Calculated properties

crystal; symmetry; case; functional; result; measured
Sc2HfInC; P4/mmm; +1.5% uniaxial strain along [110]; DFT (PBEsol); "DOS within ~0.2 eV of EF 0.411 states/eV per atom; energy relative to the unstrained structure 2.591 meV atom⁻¹; longitudinal stress in uniaxial tension (+) or compression (−) 3.025 GPa"; -
tetragonal ZrTa intermetallic; P4/nmm, No. 129; -; vdW-DF-cx; "DOS within ~0.2 eV of EF 1.329 states/eV per atom; avg. Fermi velocity vF 4.017 10⁵ m/s"; -
orthorhombic TiNbWRu intermetallic; Pmmm, No. 47; -; r2SCAN meta-GGA; volume 16 Å³/atom; -
tetragonal Bi2AsN; P4/mmm, No. 123; -; HSE06 hybrid DFT; calculated VBM–CBM gap 0.0 eV; -
tetragonal indium aluminum nitride In3Al2N5; I-4m2, No. 119; -; DFT (PBEsol); calculated Eg^dir 0.498 eV; Al0.40In0.60N (alloy, P63mc): optical gap = 2.3 eV (film, 298 K, apparent gap, high residual carrier concentration, optical transmittance)
rhombohedral tellurium trioxide; R-3c, No. 167; -; DFT-LDA; calculated Eg^dir 1.493 eV; -
TiVN; P3m1; -; WC; volume 11 Å³/atom; -
TiNi2Si2; I4/mmm; -; HSE06 hybrid DFT; "DOS within ~0.2 eV of EF 0.516 states/eV per atom; Voigt–Reuss–Hill shear modulus 60.39 GPa; Young's modulus (Voigt–Reuss–Hill average) 163.2 GPa; C11 209.3 GPa; C12 154.8 GPa; C13 160.8 GPa"; -